Crystal; Space group; System; Functional; Remark; Result
Ni5 Pd1 Sn1 Sr2; Cm; -; optB86b-vdW; -; DOS near EF (about ±0.4 eV) 1.066 states/eV per atom
Co6 Mn1 Pd1; P-6m2; -; PET-OMat-S (machine-learned potential); -; B0 142 GPa
Li2 O3 Zr1; Cmmm; (100) slab, t_film = 4.2 Å; PET-MAD-S 1.6+D3(BJ) (machine-learned potential); -; specific surface energy 1.02 J/m2
As3 Ga1 In3 N1; Cm; (010) slab, t_film = 8.1 Å; HSE12s; doubtful: it includes the strain energy of another functional's geometry; specific surface energy 0.42 J/m2
Cu9 Y1 Zr2; R-3m; neutral copper vacancy (site 2 of 3), pure-element reservoirs, 36-atom supercell; HSE06 hybrid DFT; doubtful: it includes the strain energy of another functional's geometry; formation enthalpy 0.84 eV
In3GaAl3P7; Cm; neutral P vacancy (site 7 of 7), 42-atom cell; r²SCAN+rVV10; doubtful: the moment doesn't fit the electron count, so bands are partly filled on this k-mesh; "total magnetization of the cell 0.797 μ_B; largest single-site spin moment (m_max) 0.058 μ_B"
Bi1 Cd1 Sb1; P3m1; (11-20) slab, t_film = 10.6 Å; GGA-PBEsol; -; "mean nearest-neighbour (NN) spacing 2.951 Å; film thickness t from the outermost nuclear positions 8.975 Å; shortest interatomic contact 2.901 Å"
F6 Ir1 Na2; P-31m; neutral sodium vacancy, simulation box of 27 atoms; GGA-PBEsol; -; "DOS near EF (about ±0.4 eV) 0.538 states/eV per atom; spin polarization near the Fermi level -73.60 %; total magnetization of the cell 4 μ_B; largest single-site spin moment (m_max) 0.699 μ_B"
Ag1 Mg2 Ni1; P4/mmm; zinc-for-silver substitution, 1/8 substitution; DFT-LDA; -; DOS near EF (about ±0.4 eV) 0.418 states/eV per atom
Hf2 Se6 Ti1; P-31m; -; rev-vdW-DF2; -; computed band gap Eg 0.00 eV
Al1 As1 Ga1 Sb1; Pmm2; -; r2SCAN meta-GGA; -; "unit cell dimension a 3.796 Å; unit-cell edge length b 5.341 Å; lattice constant c 12.87 Å"
Al2 Ca1 Mg1 Pt2; P-3m1; zinc-for-aluminum substitution, 1/12 substitution; BEEF-vdW; doubtful; DOS near EF (about ±0.4 eV) 0.390 states/eV per atom
L10 CoPt; -; scandium-for-cobalt substitution, 1/16 substitution; PET-OMat-S (machine-learned potential); -; substitution energy E_sub -2.35 eV
Al4 Mo1 Ti1; I-4m2; vanadium-for-molybdenum substitution, 1/4 substitution; GGA-PBEsol; -; DOS near EF (about ±0.4 eV) 0.640 states/eV per atom
Ti2Pt3Cu3; R32; -; PET-OMat-S (machine-learned potential); -; B0 162 GPa
Ti2InN MAX phase; -; scandium-for-indium substitution, 1/8 substitution; GGA-PBEsol; -; DOS near EF (about ±0.4 eV) 0.587 states/eV per atom